PBEsol on r2SCAN+rVV10 geometries gives a free-standing (100) film of 8 cation layers cut from rock salt (Fm-3m) AlN (2×2 cell, with 2 H2O taken up on each face per 32 Å² cell) (remark: not checked against measurements; it may have no barrier to the lower form; only metastable) a total energy referenced to the bulk P63mc wurtzite crystal and isolated H2O molecules (T = 0 K) of 155.3 meV per cation.